Computed values

## HfTi3Si2C6 (P3m1)
DFT (r2SCAN) results
lowest optical-branch frequency at the BZ center (negative for an imaginary mode): 38.61 cm⁻¹

## NiFeS2 (P-4m2)
r2SCAN+rVV10 results
electronic density of states near the Fermi level (within about 0.4 eV): 0.594 states/eV per atom
spin polarization P close to the Fermi level: -49.53 %
highest spin magnetic moment among all atomic sites: 3.135 Bohr magnetons

## Ge2SiN4 (Imma), -2.25% biaxial strain in (001), no Poisson relaxation
DFT (r2SCAN) results
average distance from each atom to its closest neighbor: 1.863 Å
d_min(Si–first shell): 1.879 Å
distance from silicon to the furthest atom in its first coordination sphere: 1.881 Å

## Ca5OSe4 (I-4m2)
r2SCAN+D3(BJ) results
effective mass of electrons: 1.08 m_0

## TaNiCu4 (F-43m)
DFT (PBEsol) results
ΔEf: 0.02 eV/atom

## ordered Cd0.5Hg0.5S (I-42d)
DFT (r2SCAN) results
remark: without LO-TO splitting
highest Γ-point phonon frequency: 283 cm⁻¹

## ScTiAu4Al2 (P4/mmm)
DFT (PBEsol) results
remark: without LO-TO splitting
highest Γ-point phonon frequency: 272 cm⁻¹

## Sr2CoZnO2Se2 (P3m1), -0.5% uniaxial deformation along [11-20]
r2SCAN+rVV10 results
remark: not the ground state
atomic volume: 20.0 Å^3/atom